Computed values

| Crystal | Case | Functional | Remark | Minimum bond distance r_min(Ti–N) [Å] | max. Ti-N bond distance [Å] | Ti–Cl bond length to the adsorbate [Å] |
|---|---|---|---|---|---|---|
| clean (100) surface of TiN | surface Ti atom (bonded to 5 N, and to Cl of the adsorbate; 0.1 Å below the adsorbate-free surface's top heavy atom; one of 2 alike) beside intact adsorbed SiH2Cl2, θ = 0.86 nm⁻² | r2SCAN+rVV10 | at best metastable, as a reacted form is lower | 2.01 | 2.25 | 2.64 |